First-principles data

Q: What does DFT (PBEsol) give for the (100) surface of CuFeSb [P4/nmm] (7.7 Å film)?
A: The work function φ is 4.53 eV.

Q: What does r2SCAN meta-GGA give for the (100) Co₂Pt₄Ni₃ surface [C2/m] (12.2 Å slab)?
A: The work function φ is 5.08 eV.

Q: What does vdW-DF2 give for the (100) surface of Sc3Cu [Pnma] (9.2 Å film)?
A: The work function φ is 3.04 eV.

Q: What does SOGGA give for the (010) surface of YPd6Zn5 [Cmmm] (18.5 Å film)?
A: The work function φ is 4.36 eV.